formula  space group  system  method  remark  result
CoCu2Al4  C2/m, #12  (1 0 0) face, film thickness 12.5 Å  LDA  -  work function φ 4.26 eV
CaAl2Te4  P4/nbm, #125  -  PET-OMat-S (machine-learned potential)  -  volume 32.3 Å3/atom
1T-niobium disulfide  P-3m1, #164  substitutional zinc on the niobium site (Zn_{Nb}), 25% Zn doping  HSE06+D3(BJ)  -  density of states within about 0.4 eV of the Fermi energy 0.261 states/eV per atom
Ti8N4O  P-4m2, #115  substitutional phosphorus on the nitrogen site (P_{N}) (site 2 of 3), sublattice concentration 1/8  r²SCAN  -  energy of substitution 3.66 eV
Sc4Pt2Ag  R-3m, #166  (0001) face, film thickness 7.4 Å  SevenNet-l3i5 (machine-learned potential)  -  surface formation energy 0.85 J/m^2
Sr2InSn  P21/m, #11  substitutional lanthanum on the strontium site (La_{Sr}) (next to 4 In and 3 Sn), sublattice concentration 1/16  SevenNet-l3i5 (machine-learned potential)  -  energy of substitution -0.21 eV
CsYbCoS3  Cmcm, #63  neutral native ytterbium interstitial (Yb_{i}), 36 atoms per supercell  PBEsol  doubtful  maximum host-atom displacement 0.512 Å
BaCa2MgSn2O8  P-3, #147  -  MACE-MPA-0 (machine-learned potential)  -  formation enthalpy -2.39 eV/atom
Mo6PtAl  P-4m2, #115  neutral oxygen interstitial defect (O_{i}), 32-atom cell, chemical potentials of the pure elements  r²SCAN+D3(BJ)-ATM  -  formation enthalpy 0.11 eV
MgCd2SSe2  Imm2, #44  -  AM05  -  theoretical largest spacing between adjacent energy levels near the Fermi level 1.247 eV; theoretical electronic gap between occupied and empty levels 1.247 eV
HfTiN  C2/m  -  SevenNet-l3i5 (machine-learned potential)  without LO-TO splitting  highest Γ-point phonon frequency 433 cm⁻¹
IrRh2Al3  P4/mmm, #123  (1 1 0) face, film thickness 8.4 Å  HSE06  -  density of states within about 0.2 eV of the Fermi energy 0.318 states/eV per atom
BaPdSbO6  P312, #149  neutral hydrogen interstitial defect (H_{i}), 27 atoms per supercell  TM  -  density of states within about 0.4 eV of the Fermi energy 0.547 states/eV per atom
ScBi3Se6  P21/m, #11  -  r²SCAN  -  volume 28.2 Å3/atom
V2AgO6  P-1, #2  (1 0 0) face, film thickness 13.8 Å  HSE06  -  theoretical VBM–CBM gap 1.57 eV
Ta2Mn  I4/mmm, #139  (0 0 1) face, film thickness 14.5 Å  MS-B86bl  -  work function φ 4.26 eV
Sr4GaBi  C2/c, #15  (1 1 0) face, film thickness 15.1 Å  HSE06  doubtful: a label or description may not fit the structure that was computed  density of states within about 0.2 eV of the Fermi energy 0.390 states/eV per atom
GaAl3AsSb3  P3m1  (11-20) surface, 6.4 Å film  LDA  -  conduction band minimum below the vacuum level 4.63 eV
BaPb3Se4  P4/mmm, #123  -  HSE06  -  theoretical VBM–CBM gap 1.39 eV
ScHfN2  P4/mmm, #123  -  OFR2  -  density of states within about 0.2 eV of the Fermi energy 0.211 states/eV per atom; average band velocity magnitude at EF 9.099 10⁵ m/s
Pd3CuZn  Cmcm, #63  -  HSE12s  doubtful  density of states within about 0.2 eV of the Fermi energy 0.252 states/eV per atom
La6RhCo2  P-31m, #162  (11-20) face, film thickness 3.5 Å  HSE06  doubtful: it includes the strain energy of another functional's geometry  surface formation energy 0.88 J/m^2
Ga3Al4As7  R3, #146  -  HSE06  -  theoretical largest spacing between adjacent energy levels near the Fermi level 2.109 eV; theoretical electronic gap between occupied and empty levels 2.109 eV
gallium monoxide  P41212, #92  (0 0 1) face, film thickness 13.5 Å  r²SCAN  -  average distance from each atom to its closest neighbor 1.838 Å; film thickness (nucleus to nucleus) 12.96 Å; minimum interatomic distance 1.775 Å